## ordered Ag3Sn1.5Ge2Si1.5P6 [R3]
Meep, on r2SCAN with the gap of HSE06 results
WGP ER (λ = 365 nm): 66.0 dB
WGP transmittance at 365 nm: 58 %

## Sc3PtAu2Si2Sb [Imm2], gap: HSE06, wavelength: 365, period: 100, width: 30, height: 170
Meep, on r2SCAN with the gap of HSE06 results
WGP ER (λ = 365 nm): 45.6 dB
WGP transmittance at 365 nm: 60 %

## NbIrSn [F-43m]
Meep, on r2SCAN with the gap of HSE06 results
WGP ER (λ = 365 nm): 40.8 dB
WGP transmittance at 365 nm: 64 %

## rutile PbO2
Meep, on r2SCAN results
WGP ER (λ = 365 nm): 6.8 dB
WGP transmittance at 365 nm: 81 %

## TaW6 [R-3m]
Meep, on r2SCAN+D4 results
WGP ER (λ = 365 nm): 38.9 dB
WGP transmittance at 365 nm: 64 %

## IrVO4 [I4_1md], gap: HSE06, wavelength: 365, period: 100, width: 30, height: 150
Meep, on r2SCAN+U results
WGP ER (λ = 365 nm): 12.5 dB
WGP transmittance at 365 nm: 72 %

## Y3Zn2Al2Ge4As [R3m]
Meep, on r2SCAN results
WGP ER (λ = 365 nm): 40.2 dB
WGP transmittance at 365 nm: 63 %

## SrZn2Sb2 [P-3m1]
Meep, on r2SCAN results
WGP ER (λ = 365 nm): 42.8 dB
WGP transmittance at 365 nm: 62 %

## TlPb2LaSnSe4S [R3m]
Meep, on r2SCAN with the gap of HSE06 results
WGP ER (λ = 365 nm): 62.5 dB
WGP transmittance at 365 nm: 58 %

## TaMoN [P4/nmm], gap: HSE06, wavelength: 365, period: 100, width: 30, height: 150
an index that was given by hand results
remark: a lower bound, with an index that was given by hand
WGP ER (λ = 365 nm): 67.6 dB

## La2CuFeO6 [R-3]
Meep, on r2SCAN+U with the gap of HSE06 results
WGP ER (λ = 365 nm): 5.3 dB
WGP transmittance at 365 nm: 75 %

## ordered Ca3Al2Sb3.75As0.25 [Pm], gap: own, wavelength: 365, period: 100, width: 30, height: 150
Meep, on r2SCAN with the gap of VASP's r2SCAN results
WGP ER (λ = 365 nm): 48.4 dB
WGP transmittance at 365 nm: 60 %